First-principles data

Compound, Symmetry, Method, Remark, Magnetization M [μ_B/atom]
Ca3Y2Sb4, Cmcm, r²SCAN, -, 0.00
Fe4GaS8, F-43m, GGA-PBEsol, -, 0.00
GaWN3, Pmn21, r²SCAN, -, 0.00
Hf3V8Cr, P-4m2, r²SCAN, -, 0.00
Ni7Fe10TiO24, C2/m, r²SCAN, -, 0.00
Cr5B2, Pmmn, r²SCAN, -, 0.00
Ta13Ir12Cu2, I4/mmm, r²SCAN, -, 0.00
YGe2N3, P6322, r²SCAN, -, 0.00
SrCrCoPdP3, C2/m, r²SCAN, -, 0.00
Nb3Mn3GeSiB, P-6, GGA-PBEsol, -, 0.02
ZrSbAs, Cmcm, r²SCAN+rVV10, -, 0.00
SrMnN2, P-1, r²SCAN, -, 0.00
AgCuF4, P21, r²SCAN, -, 0.00
Ta7Si, P21/m, r²SCAN, -, 0.00
Y4MnFe2GaO12, P21/c, r²SCAN, -, 0.00
FeGaAlRhO6, P3m1, r²SCAN+U, -, 0.00
CoMoSe4, P3m1, r²SCAN+rVV10, -, 0.00
cubic PbZrO3, Pm-3m, r²SCAN, -, 0.00
CoNi2Zn2P2S2, Pmm2, r²SCAN+rVV10, -, 0.00
V6SbP, F4132, r²SCAN, -, 0.00
MgZn3Se4, Pmn21, r²SCAN, -, 0.00
Fe2Ga3, P-3m1, r²SCAN, the magnetic order is undecided, 0.00
MnRu2Se5, Cmc21, r²SCAN, -, 0.00
Cu2HfRuS5, Pmn21, r²SCAN+rVV10, -, 0.00